First-principles data

With revPBE, we obtain for a (10-10) film of PtSb (about 11 Å thick) a DOS within ~0.2 eV of E_F of 0.485 states/eV per atom. Calculations on the (100) MnP-type palladium monogermanide surface (8.6-Å-thick slab) with optB88-vdW yield a DOS within ~0.2 eV of E_F of 0.390 states/eV per atom. With rev-vdW-DF2, we obtain for B2 WMo a DOS within ~0.2 eV of E_F of 0.522 states/eV per atom and a mean carrier speed at the Fermi energy of 6.401 10⁵ m/s. With BLYP, we obtain for the (110) face-centered cubic elemental tin surface (3.4-Å-thick slab) (remark: doubtful) a DOS within ~0.2 eV of E_F of 0.663 states/eV per atom. With PW91, we obtain for a (010)-oriented film of TaNb (≈14-Å-thick layer, film plane {110} in the underlying cubic frame, outermost Nb exchanged for V) a DOS within ~0.2 eV of E_F of 1.497 states/eV per atom. Calculations on a two-dimensional crystal of SnGeH with PBEsol yield a DOS within ~0.2 eV of E_F of 0.026 states/eV per atom. Calculations on a (001)-oriented film of FeCo₃ (≈8-Å-thick layer, film plane {111} in the underlying cubic frame, outermost Fe exchanged for Mn) with rSCAN yield a DOS within ~0.2 eV of E_F of 0.997 states/eV per atom, a spin polarization ratio near the Fermi energy of -68.07 % and a maximum spin magnetic moment on a single atom of 3.475 Bohr magnetons. Calculations on the (001) rock salt thorium nitride surface (10.2-Å-thick slab) with r2SCAN+rVV10 yield a DOS within ~0.2 eV of E_F of 0.405 states/eV per atom. With LDA, we obtain for the (110) GeNiSi surface in F-43m, No. 216 (9.8-Å-thick slab) a DOS within ~0.2 eV of E_F of 0.339 states/eV per atom. With revPBE+D3(BJ), we obtain for a (001)-oriented film of NaTl (sodium thallide) (≈8 Å thick, Na → Rb substitution at the outermost Na sites) a DOS within ~0.2 eV of E_F of 0.695 states/eV per atom. With PBEsol, we obtain for the (001) W₃Ge₂Si₄ surface in C2/m, No. 12 (13.7-Å-thick slab) a DOS within ~0.2 eV of E_F of 0.517 states/eV per atom. With PBEsol, we obtain for the (11-20) Sb₂InP₃ surface in P-6m2, No. 187 (9.2-Å-thick slab) a DOS within ~0.2 eV of E_F of 0.319 states/eV per atom. Calculations on the (10-10) PtPdSi surface in P-62m, No. 189 (11.2-Å-thick slab) with PBE yield a DOS within ~0.2 eV of E_F of 0.284 states/eV per atom. With PBEsol, we obtain for the (001) rutile vanadium(IV) oxide surface in P4₂/mnm, No. 136 (7.0-Å-thick slab) a DOS within ~0.2 eV of E_F of 0.472 states/eV per atom, a spin polarization ratio near the Fermi energy of 81.01 % and a maximum spin magnetic moment on a single atom of 0.679 Bohr magnetons. With r2SCAN, we obtain for the (100) surface of LaSi in Cmcm (9.2 Å film) a DOS within ~0.2 eV of E_F of 0.789 states/eV per atom. Calculations on the (100) HfTiSi₂ surface in Pmn2₁, No. 31 (7.4-Å-thick slab) with PBEsol yield a DOS within ~0.2 eV of E_F of 0.594 states/eV per atom. With RPBE, we obtain for a two-dimensional crystal of 1T-chromium ditelluride in P-3m1, No. 164 (1L) a DOS within ~0.2 eV of E_F of 0.576 states/eV per atom, a spin polarization ratio near the Fermi energy of 66.19 % and a maximum spin magnetic moment on a single atom of 2.553 Bohr magnetons. Calculations on the (110) Ta₃NbC₄ surface in P4/mmm, No. 123 (4.5-Å-thick slab) with PBE yield a DOS within ~0.2 eV of E_F of 0.308 states/eV per atom. With PBE, we obtain for the (110) BaCaSi₄ surface in C222₁, No. 20 (19.5-Å-thick slab) a DOS within ~0.2 eV of E_F of 0.268 states/eV per atom. With PBEsol, we obtain for the (100) WMoNi₄ surface in C2/m, No. 12 (7.6-Å-thick slab) a DOS within ~0.2 eV of E_F of 1.123 states/eV per atom. With LDA, we obtain for the (11-20) Ni₂Cu surface in P-3m1, No. 164 (6.3-Å-thick slab) a DOS within ~0.2 eV of E_F of 1.580 states/eV per atom, a spin polarization ratio near the Fermi energy of -72.86 % and a maximum spin magnetic moment on a single atom of 0.701 Bohr magnetons. Calculations on a two-dimensional crystal of 3R-niobium(IV) sulfide in R3m, No. 160 (2-layer) with LDA yield a DOS within ~0.2 eV of E_F of 0.844 states/eV per atom. Calculations on the (100) surface of W4BO in I-4m2 (4.4 Å film) with LDA yield a DOS within ~0.2 eV of E_F of 0.639 states/eV per atom. Calculations on the (11-20) surface of MoRu in P-6m2 (8.3 Å film) with PBE yield a DOS within ~0.2 eV of E_F of 1.016 states/eV per atom.